PET-OMat-S (machine-learned potential) predicts that rocksalt lithium bromide ([001], [110] shear strain component = +5.4%) has a strain energy per atom of 3.788 meV per atom and a shear stress τ of 1.075 GPa.

EAM (force field) predicts that Al2 Co1 Ni2 Ti1 (P3m1, trigonal) (+3% (0001) biaxial strain, out-of-plane dimension fixed) has a strain energy per atom of 15.59 meV per atom and a half-trace of the in-plane stress tensor (compression negative) of 5.140 GPa.

SevenNet-0 (machine-learned potential) predicts that Mg2 O3 Zn1 (P-3m1, trigonal) (+2% [0001] uniaxial strain) has a strain energy per atom of 2.913 meV per atom and a stress along the uniaxial loading direction (positive for tension) of 4.828 GPa.

PET-OMat-S (machine-learned potential) predicts that CuAu-ordered InGaP2 (P-4m2, tetragonal) (+2% (001) biaxial strain, out-of-plane dimension fixed) has a strain energy per atom of 8.327 meV per atom and a half-trace of the in-plane stress tensor (compression negative) of 2.683 GPa.

PET-OMAD-S (machine-learned potential) predicts that GaAl2 (P-3m1) (-1.5% uniaxial strain along [0001]) has a strain energy per atom of 0.772 meV per atom and a stress along the uniaxial loading direction (positive for tension) of -1.028 GPa.

PET-OMat-S (machine-learned potential) predicts that B4 Co1 Fe3 (Pm, monoclinic) (+2% [001] uniaxial strain, lateral dimensions fixed) has a strain energy per atom of 3.446 meV per atom and a stress along the uniaxial loading direction (positive for tension) of 6.873 GPa.

SevenNet-0 (machine-learned potential) gives kesterite Cu2ZnSnSe4 (I-4) (-2.25% biaxial strain in the (001) plane) a strain energy per atom of 3.662 meV per atom and a half-trace of the in-plane stress tensor (compression negative) of -1.107 GPa.

MACE-MPA-0+D3(BJ) (machine-learned potential) predicts that S3 Se5 Sn4 (Cm, monoclinic) (+3% [001] uniaxial strain) has a strain energy per atom of 1.669 meV per atom and a stress along the uniaxial loading direction (positive for tension) of 0.722 GPa.